ErNi₄P₂ (P4₂/mnm, no. 136), (211) slab; RPBE; adsorption energy of O by RPBE: -0.33 eV; adsorption energy of N by RPBE: 0.41 eV; adsorption energy of N less that of O by RPBE: 0.74 eV
Ba<sub>3</sub>Ti<sub>2</sub>Nb<sub>2</sub>O<sub>12</sub> (R3m); HSE06; energy of formation: -3.1 eV per atom